crystal  symmetry  case  functional  result
lime (CaO)  -  [110]–[001] shear strain: +3.6%  r²SCAN  elastic strain energy 4.424 meV/atom; shear stress σs 2.858 GPa
InGaAlVAs4  Pm  +2.4% uniaxial strain along [100]  SevenNet-0 (machine-learned potential)  elastic strain energy 2.474 meV/atom; longitudinal stress in uniaxial tension (+) or compression (−) 1.307 GPa
TeO3  R-3c, No. 167  ε_[0001] = +1.6%, uniaxial  GGA-PBEsol  elastic strain energy 1.646 meV/atom; longitudinal stress in uniaxial tension (+) or compression (−) 2.878 GPa
CdAlSiN3  P2_1, No. 4  biaxially strained by +3% in the (100) plane  SevenNet-0 (machine-learned potential)  elastic strain energy 21.05 meV/atom; average of the two in-plane principal stresses (tension taken as positive) 9.517 GPa
ordered Ga0.6Al0.4As0.2Sb0.8  Imm2, No. 44  ε_[010] = -1.5%, uniaxial  r2SCAN-L  elastic strain energy 1.086 meV/atom; longitudinal stress in uniaxial tension (+) or compression (−) -1.344 GPa
ordered AlAs0.5Sb0.5  P3m1, No. 156  -3.6% biaxial strain parallel to (10-10), zero out-of-plane strain  PET-MAD-S 1.6 (machine-learned potential)  elastic strain energy 32.72 meV/atom; average of the two in-plane principal stresses (tension taken as positive) -5.982 GPa
ordered AlP0.75As0.25  P-4m2, No. 115  ε_[100] = -0.8%, uniaxial  OFR2  elastic strain energy 0.565 meV/atom; longitudinal stress in uniaxial tension (+) or compression (−) -0.998 GPa
zircon-type YVO4  -  biaxially strained by -3% in the (001) plane  GGA-PBEsol  elastic strain energy 20.30 meV/atom; average of the two in-plane principal stresses (tension taken as positive) -8.729 GPa
delafossite CuInO2  R-3m  -1.5% uniaxial strain along [11-20]  AM05  elastic strain energy 1.411 meV/atom; longitudinal stress in uniaxial tension (+) or compression (−) -2.009 GPa
PbAt2  P6_3mc, No. 186  ε_[11-20] = -1.2%, uniaxial  LDA  elastic strain energy 0.428 meV/atom; longitudinal stress in uniaxial tension (+) or compression (−) -0.278 GPa
Lu2RuNi3  R-3m, No. 166  biaxially strained by -2.4% in the (10-10) plane  PET-OMat-S (machine-learned potential)  elastic strain energy 13.14 meV/atom; average of the two in-plane principal stresses (tension taken as positive) -5.911 GPa
SiP  C2/m  +3% uniaxial strain along [010], other dimensions held  PET-MAD-S 1.6+D3(BJ) (machine-learned potential)  elastic strain energy 9.028 meV/atom; longitudinal stress in uniaxial tension (+) or compression (−) 4.596 GPa
SrAl2C2  P-3m1, No. 164  biaxially strained by -1% in the (0001) plane  GGA-PBEsol  elastic strain energy 2.854 meV/atom; average of the two in-plane principal stresses (tension taken as positive) -3.185 GPa
KBe2BO3F2  R32, No. 155  biaxially strained by -0.75% in the (10-10) plane  GGA-PBEsol  elastic strain energy 0.548 meV/atom; average of the two in-plane principal stresses (tension taken as positive) -0.980 GPa
zinc-blende MgTe  -  ε_[110] = -1.2%, uniaxial  MACE-MPA-0 (machine-learned potential)  elastic strain energy 0.529 meV/atom; longitudinal stress in uniaxial tension (+) or compression (−) -0.421 GPa
HfSeH2  R3m, No. 160  biaxially strained by -1.5% in the (0001) plane  rev-vdW-DF2  elastic strain energy 5.368 meV/atom; average of the two in-plane principal stresses (tension taken as positive) -5.032 GPa
Ga4Al4TeSe7  P3m1  -2% uniaxial strain along [11-20]  PET-MAD-S 1.6+D3(BJ) (machine-learned potential)  elastic strain energy 2.909 meV/atom; longitudinal stress in uniaxial tension (+) or compression (−) -1.877 GPa
rhombohedral Sb  R-3m  -0.5% biaxial strain in the (11-20) plane  r2SCAN+D3(BJ)-ATM  elastic strain energy 0.374 meV/atom; average of the two in-plane principal stresses (tension taken as positive) -0.384 GPa
Al3PAs2  Imm2, No. 44  biaxially strained by +3% in the (001) plane  GFN1-xTB (tight binding)  elastic strain energy 9.562 meV/atom; average of the two in-plane principal stresses (tension taken as positive) 2.264 GPa
3R graphite (C)  -  [1-100]–[11-20] shear strain: +2.25%  r2SCAN+rVV10  elastic strain energy 6.358 meV/atom; shear stress σs 10.37 GPa
ordered CuGaSe0.5Te1.5  C2, No. 5  biaxially strained by -1.2% in the (001) plane  PET-OMat-S (machine-learned potential)  elastic strain energy 1.972 meV/atom; average of the two in-plane principal stresses (tension taken as positive) -0.988 GPa
Rb2ZrClI3Br2  Cm  +2% uniaxial strain along [001]  vdW-DF3-opt2  elastic strain energy 0.894 meV/atom; longitudinal stress in uniaxial tension (+) or compression (−) 0.384 GPa
ordered GaTe0.5S0.5  P6_3mc, No. 186  +2.4% biaxial strain parallel to (0001), zero out-of-plane strain  LDA  elastic strain energy 9.502 meV/atom; average of the two in-plane principal stresses (tension taken as positive) 2.479 GPa
Si3GeC6  Cm  -1.5% biaxial strain in the (100) plane  PET-MAD-S 1.6 (machine-learned potential)  elastic strain energy 7.597 meV/atom; average of the two in-plane principal stresses (tension taken as positive) -8.324 GPa
Co2HfSi2  I4/mmm, No. 139  biaxially strained by +2% in the (110) plane  PET-OMat-S (machine-learned potential)  elastic strain energy 12.05 meV/atom; average of the two in-plane principal stresses (tension taken as positive) 7.026 GPa
LaAuO2  R-3m, No. 166  +1.5% biaxial strain parallel to (0001), zero out-of-plane strain  MACE-MPA-0 (machine-learned potential)  elastic strain energy 5.154 meV/atom; average of the two in-plane principal stresses (tension taken as positive) 2.719 GPa
Ti2CuPd5  I4/mmm, No. 139  biaxially strained by -1.2% in the (001) plane  CHGNet 0.3.0 (machine-learned potential)  elastic strain energy 2.072 meV/atom; average of the two in-plane principal stresses (tension taken as positive) -1.949 GPa
Al2WO6  P-31m, No. 162  biaxially strained by -3.6% in the (0001) plane  GGA-PBEsol  elastic strain energy 38.05 meV/atom; average of the two in-plane principal stresses (tension taken as positive) -18.90 GPa
pyrite-type SnO2  Pa-3  +1.5% shear strain between [110] and [001]  r²SCAN  elastic strain energy 0.950 meV/atom; shear stress σs 1.833 GPa
ScSnSbTe4  R3m, No. 160  under uniaxial strain of +2% in the [0001] direction, other dimensions fixed  SCAN+rVV10  elastic strain energy 1.852 meV/atom; longitudinal stress in uniaxial tension (+) or compression (−) 0.793 GPa
ordered Mg0.6Zn0.4O  R-3m, No. 166  biaxially strained by -0.8% in the (0001) plane  r²SCAN  elastic strain energy 1.614 meV/atom; average of the two in-plane principal stresses (tension taken as positive) -3.232 GPa
wurtzite ZnTe  -  biaxially strained by +1.5% in the (10-10) plane  bond-order (force field)  elastic strain energy 3.359 meV/atom; average of the two in-plane principal stresses (tension taken as positive) 1.269 GPa